gallium dangling bond back-bonded to three N atoms with an Br atom added, near the interface of SiO₂ on the polar faces of GaN, Ga-face GaN(0001)/SiO₂, interface no. 1, 0.7 Å on the GaN side; HSE06 (remark: one site in one model; a lower structure may be missing; the passivant also bonds to other atoms; the passivant doesn't stay bonded at the defect; the defect moves or rebonds away from this site; this method missed its lab check); defect transition level (+2/0) above E_V of GaN: 0.60 eV
an N vacancy near the interface of Si3N4 on GaN(1-100), 5.2 Å into the amorphous Si3N4 from interface 2, at a site bonded to 3 Si; r2SCAN (remark: one site in one model; one charge is only metastable; the same calculation in HSE06 missed its lab check); defect transition level (+1/0) above E_V of GaN: 3.46 eV; defect transition level (+1/-1) above E_V of GaN: 3.42 eV; defect transition level (0/-1) above E_V of GaN: 3.38 eV